DFT results

La4YMg2 (R-3m, No. 166)
functional: r2SCAN meta-GGA
mean Bader basin volume (La): 34.8 Å³
mean Bader basin volume (Y): 28.2 Å³
mean Bader basin volume (Mg): 33.5 Å³

NiPt2Te4 (C2/m, No. 12)
functional: r2SCAN meta-GGA
field gradient Vzz (Ni): -3.90 ×10²¹ V/m²
field gradient's asymmetry (Ni): 0.63
quadrupole coupling size (Ni): 15.3 MHz
highest NQR line (Ni): 8.12 MHz

ZrTiSi (P4/nmm, No. 129)
functional: r2SCAN meta-GGA
plasma frequency: 2.67 eV
rms Fermi velocity: 3.24 ×10⁵ m/s
resistivity times mean free path: 23.9 ×10⁻¹⁶ Ω m²
lowest plasma frequency: 2.35 eV
highest plasma frequency: 2.82 eV
resistivity times mean free path along best axis: 22.5 ×10⁻¹⁶ Ω m²

C8H5Br3FNO (P-1, No. 2)
functional: r²SCAN+rVV10
energy above hull: 301 meV/atom
cohesive energy: 4.72 eV/atom
density: 2.59 g/cm³

RbSnSbTe3 (P2_1/m, No. 11)
functional: r²SCAN+rVV10 shifted to the HSE06 gap
calculated onset above band gap: 0.10 eV
onset of direct absorption at 10 per μm: 1.42 eV
direct absorption at 589 nm: 25 per μm
efficiency of an ideal solar cell 0.5 μm thick by direct absorption: 28.9 %

NaTlF4 (P3121)
functional: r2SCAN meta-GGA
bulk over shear modulus: 2.47
longitudinal sound speed: 4.01 km/s
transverse sound speed: 2.05 km/s
mean sound speed: 2.30 km/s
Debye temperature: 290 K
minimum lattice thermal conductivity: 0.81 W/(m K)

Ta2RuPt (P4/mmm, No. 123)
functional: r2SCAN meta-GGA
reflectance (450 nm): 57 %
reflectance (550 nm): 55 %
reflectance (633 nm): 50 %
reflectance (650 nm): 49 %

Ni4As3SeS4 (R3, No. 146)
functional: r2SCAN meta-GGA
remark: metallic, and in good metals electrons carry most of the heat
bulk over shear modulus: 1.63
longitudinal sound speed: 5.55 km/s
transverse sound speed: 3.22 km/s
mean sound speed: 3.58 km/s
Debye temperature: 426 K
minimum lattice thermal conductivity: 1.1 W/(m K)

EuPb2Bi (P4/mmm, No. 123)
functional: r²SCAN+rVV10
field gradient Vzz (Eu): 3.44 ×10²¹ V/m²
field gradient's asymmetry (Eu): 0.00
quadrupole coupling size (Eu): 75.1 MHz
highest NQR line (Eu): 22.5 MHz
field gradient Vzz (Pb): 33.2 ×10²¹ V/m²
field gradient's asymmetry (Pb): 0.62

Na3NbO4 (sodium orthoniobate) (P2/c, No. 13)
functional: r²SCAN shifted to the HSE06 gap
refractive index at long wavelengths: 1.86
electronic permittivity: 3.45
refractive index at 589 nm: 1.90
birefringence at long wavelengths: 0.043
birefringence at 589 nm: 0.047
Abbe number: 32

PbInCrCl6 (P312, No. 149)
functional: r²SCAN+U+rVV10
hole mass (in the ab plane): 1.5 m_e
hole mass (along c): 3.8 m_e

Sr7Pd4O15 (Pc)
functional: r²SCAN+SOC
valence spin splitting: 0.00 meV
conduction spin splitting: 0.00 meV

Ba3Fe3N5 (P-1)
functional: r2SCAN meta-GGA
magnetic moment: 0.00 μB/atom

C10H14CdN4O4 (P-1, No. 2)
functional: r²SCAN+rVV10
bulk over shear modulus: 2.72
longitudinal sound speed: 3.25 km/s
transverse sound speed: 1.61 km/s
mean sound speed: 1.81 km/s
Debye temperature: 256 K
minimum lattice thermal conductivity: 0.81 W/(m K)

SrIn5Ga2 (Immm, No. 71)
functional: r2SCAN meta-GGA
field gradient Vzz (Sr): 4.13 ×10²¹ V/m²
field gradient's asymmetry (Sr): 0.04
quadrupole coupling size (Sr): 30.5 MHz
highest NQR line (Sr): 5.08 MHz
field gradient Vzz (Ga): -3.92 ×10²¹ V/m²
field gradient's asymmetry (Ga): 0.03

C4H8GeO8 (P2_1/c, No. 14)
functional: r²SCAN+SOC
valence spin splitting: 0.00 meV
valence spin splitting coefficient α: 0.00 eV Å
conduction spin splitting: 0.00 meV
conduction spin splitting coefficient α: 0.00 eV Å

Mn2ZnN (C2/m, No. 12)
functional: r2SCAN meta-GGA
elastic constant (C46): 2.3 GPa

EuMnBi2 (I4/mmm, No. 139)
functional: r²SCAN+rVV10
mean Bader charge (Eu): 1.30 e
mean Bader charge (Mn): 0.53 e
mean Bader charge (Bi): -0.91 e

Zr6NiC4 (Cmcm, No. 63)
functional: r2SCAN meta-GGA
plasma frequency: 2.74 eV
rms Fermi velocity: 3.80 ×10⁵ m/s
resistivity times mean free path: 26.7 ×10⁻¹⁶ Ω m²
lowest plasma frequency: 1.70 eV
highest plasma frequency: 3.56 eV
resistivity times mean free path along best axis: 16.0 ×10⁻¹⁶ Ω m²

SrBr2·2H2O (C2/c, No. 15)
functional: r2SCAN meta-GGA
mean Bader basin volume (Sr): 18.4 Å³
mean Bader basin volume (O): 16.5 Å³
mean Bader basin volume (H): 2.3 Å³
mean Bader basin volume (Br): 37.4 Å³

Mn6RuIr (P4/m)
functional: r2SCAN meta-GGA
resistivity times mean free path along worst axis: 15.2 ×10⁻¹⁶ Ω m²

Rb2AgAlSb2 (Ibam, No. 72), 121Sb Mössbauer spectroscopy
functional: r²SCAN+rVV10
isomer shift against InSb (Sb): 0.83 mm/s
quadrupole coupling (Sb): 1.62 mm/s
field gradient Vzz (Sb): -3.69 ×10²¹ V/m²
field gradient's asymmetry (Sb): 0.96

ordered ScOI0.5Br0.5 (C2/m, No. 12)
functional: r²SCAN+rVV10
hole density of states mass: 3.5 m_e
effective density of valence states at 300 K: 1.6e+20 per cm³
distance to the next valence band: 0.00 eV

HfMnGa2 (Pnma, No. 62)
functional: r2SCAN meta-GGA
states at the Fermi level: 0.51 per eV per atom

Mg2HfPd8 (C2/m)
functional: r2SCAN meta-GGA
quadrupole coupling size (Hf): 222 MHz
highest NQR line (Hf): 44.3 MHz

Tl3ThCl7 (Cm)
functional: r²SCAN+rVV10
mean Bader basin volume (Tl): 31.6 Å³
mean Bader basin volume (Th): 19.9 Å³
mean Bader basin volume (Cl): 30.8 Å³

SrLaPd2 (Amm2)
functional: r2SCAN meta-GGA
mean Bader basin volume (Sr): 19.8 Å³
mean Bader basin volume (La): 24.9 Å³
mean Bader basin volume (Pd): 30.5 Å³

La5InGe2 (I4/mcm)
functional: r2SCAN meta-GGA
resistivity times mean free path along worst axis: 54.8 ×10⁻¹⁶ Ω m²
spin polarisation of current: 11 %

Rb4As3 (Cmcm, No. 63)
functional: r²SCAN+rVV10
electron density of states mass: 3.1 m_e
effective density of conduction states at 300 K: 1.4e+20 per cm³
distance to the next conduction band of its spin: 0.00 eV
hole mass: 2.8 m_e
hole density of states mass: 3.0 m_e
effective density of valence states at 300 K: 1.3e+20 per cm³

ZrRhAs (Pnma, No. 62)
functional: r2SCAN meta-GGA
reflectance (450 nm): 50 %
reflectance (550 nm): 50 %
reflectance (633 nm): 54 %
reflectance (650 nm): 54 %

Cs2Cu3PdF12 (R-3m, No. 166)
functional: r2SCAN meta-GGA
electron density of states mass: 2.9 m_e
effective density of conduction states at 300 K: 1.2e+20 per cm³
distance to the next conduction band of its spin: 0.06 eV
distance to the conduction bottom of the other spin: 0.20 eV
hole mass: 4.1 m_e
hole density of states mass: 5.2 m_e

La(NO3)3 (P2_1/c, No. 14)
functional: r²SCAN+rVV10
energy above hull: 0.0 meV/atom
cohesive energy: 4.49 eV/atom
density: 3.05 g/cm³